According to HSE06 hybrid DFT, a Sr substitutional on Al in monoclinic YAl$_{3}$N$_{4}$ in #8 (ordered alloy, Wyckoff position 2a, coordinated by 4 N at an average distance of 1.96 Å) has a nearest-neighbour Sr–N distance, charge state +1 of 2.36 Å, a strontium displacement from the lattice site in the +1 charge state of 0.35 Å, a nearest-neighbour Sr–N distance, charge state 0 of 2.38 Å, a strontium displacement from the lattice site in the 0 charge state of 0.13 Å, a nearest-neighbour Sr–N distance, charge state -1 of 2.38 Å and a strontium displacement from the lattice site in the -1 charge state of 0.05 Å.